We ran r²SCAN+rVV10 on the (101) monoclinic Ba<sub>2</sub>O<sub>7</sub>Ra<sub>2</sub> surface [#12] (remark: the crystal distorts in a learned potential) and found that its semilocal electron affinity χ = E<sub>vac</sub> − E<sub>C</sub> is 1.33 eV and its semilocal ionisation potential IP = E<sub>vac</sub> − E<sub>V</sub> is 4.33 eV.

When the (101) tetragonal CsSi surface [#121] is calculated with r²SCAN+rVV10, the semilocal electron affinity χ = E<sub>vac</sub> − E<sub>C</sub> is 0.55 eV and the semilocal ionisation potential IP = E<sub>vac</sub> − E<sub>V</sub> is 2.06 eV.